First-principles data

Within PBE+D3(BJ), neutral V_{Si} in O3SiZn in R32, rhombohedral (40 atoms per supercell) (remark: doubtful) is found to have a net μ_spin per cell of 1.911 μB.
Within r2SCAN, P_{O} (next to 1 Ge, 1 Si and 1 Sn) in ordered Sn0.5Si0.25Ge0.25O2 in Immm, orthorhombic (1 out of 16) is found to have a net μ_spin per cell of 1 μB and a highest spin moment of any atom of 0.427 μB.
Within PBEsol, Au substituting for Ni in Hf2PtNiGe2 in P-4m2 (1 in 4) (remark: doubtful) is found to have a net μ_spin per cell of 0.002 μB and a highest spin moment of any atom of 0.000 μB.
As substituting for S in vysotskite (PdS) in P42/m (1 in 16) was studied in SCAN (remark: doubtful: the moment doesn't fit the electron count, so bands are partly filled on this k-mesh), where its net μ_spin per cell equals 0.630 μB and its highest spin moment of any atom equals 0.079 μB.
Within r2SCAN, neutral N_{i} in ordered In0.5Sc0.5N in Cm, monoclinic (36 atoms per supercell) is found to have a net μ_spin per cell of 1 μB and a highest spin moment of any atom of 0.190 μB.
Within PBE, O_{N} (next to 6 Sc) in N5Sc3Y2 in I4/mmm, tetragonal (doped with 20% oxygen) (remark: doubtful) is found to have a net μ_spin per cell of 0.078 μB and a highest spin moment of any atom of 0.032 μB.
Neutral Vac_{Se} in O4SeV in P21/c, monoclinic (48 atoms per supercell) was studied in r²SCAN+D3(BJ), where its net μ_spin per cell equals 4 μB and its highest spin moment of any atom equals 0.700 μB.
As substituting for S (site 2 of 4) in InGa3S4 in P3m1 (1 in 16) was studied in r²SCAN+D3(BJ) (remark: doubtful: the moment doesn't fit the electron count, so bands are partly filled on this k-mesh), where its net μ_spin per cell equals 0.779 μB and its highest spin moment of any atom equals 0.133 μB.
Within PBE, Ga_{Sn} in O2Sn in P3121, trigonal (doped with 16.7% gallium) is found to have a net μ_spin per cell of 1 μB and a highest spin moment of any atom of 0.417 μB.
Al substituting for Hg (next to 1 S and 3 Se) in HgZn2S2Se in P3m1 (16.7% Al) was studied in WC (remark: doubtful), where its net μ_spin per cell equals 0.000 μB and its highest spin moment of any atom equals 0.000 μB.
Within PBE, a neutral Ti vacancy (5-fold site) in BaSrTi2O6 in P4mm (30-atom cell) (remark: doubtful: the moment doesn't fit the electron count, so bands are partly filled on this k-mesh) is found to have a net μ_spin per cell of 3.875 μB and a highest spin moment of any atom of 0.541 μB.
Within TPSS, a neutral H interstitial in Al8As7Sb in Pm (32-atom cell) (remark: doubtful) is found to have a net μ_spin per cell of 0.238 μB and a highest spin moment of any atom of 0.029 μB.
Within PBEsol, neutral V_{As} (next to 1 Al and 3 B) in Al4As3B2Sb3 in P3m1, trigonal (36 atoms per supercell) (remark: doubtful) is found to have a net μ_spin per cell of 0.325 μB and a highest spin moment of any atom of 0.040 μB.
A neutral Sn vacancy (site 1 of 2) in Sn3GeO8 in Cmmm (24-atom cell) was studied in AM05, where its net μ_spin per cell equals 3.969 μB and its highest spin moment of any atom equals 0.705 μB.
Within PBE, Al_{Ti} in Ni2O4Ti in Fd-3m, cubic (doped with 25% aluminum) is found to have a net μ_spin per cell of 15 μB and a highest spin moment of any atom of 1.480 μB.
Within LAK, neutral V_{Mg} in tetragonal MgO6Sr2W (40 atoms per supercell) is found to have a net μ_spin per cell of 2 μB and a highest spin moment of any atom of 0.186 μB.